orthorhombic Ni$_{2}$Co in No. 71, V$_{\mathrm{Ni}}^{×}$, 27-atom cell by r2SCAN+rVV10 -> near-Fermi-level density of states (DOS, window half-width ≈ 0.4 eV) 0.908 states/eV per atom, spin polarisation of the electronic states near the Fermi level -69.53 %, total spin moment m$_{s}$ of the cell 29.5 μ_B, maximum local spin moment 2.101 μ_B
Sc3CoAl3Sn2 in P31m, neutral Al vacancy, 27-atom cell, from the pure elements by BEEF-vdW (remark: doubtful: it includes the strain energy of another functional's geometry) -> E$_{f}$ 1.75 eV